Task: estimate the rev-vdW-DF2 result for the reaction Ru(hfac)2(CO)2* + O* → Ru(CF3C(O)CC(CF3)O)(hfac)(CO)2* + OH* on Ru(0001) precovered with 5.0 O per nm² (1.59 nm² cell, hfac: hexafluoroacetylacetonate) (remark: this method missed its lab check on clean surfaces' barriers).
Answer: reaction barrier referenced to the separately adsorbed reactants 1.98 eV